Formula & Symmetry & Functional & Remark & Result \\
\hline
N & Pa$\bar{3}$, No. 205 & r²SCAN+D3(BJ) & doubtful: two programs disagree under rev-vdW-DF2 & volume 19.7 Å³/atom \\
Ca3Ag2Sn2As4 & P-3m1 & vdW-DF3-opt2 & - & density of states within about 0.4 eV of the Fermi level 0.151 states/eV per atom \\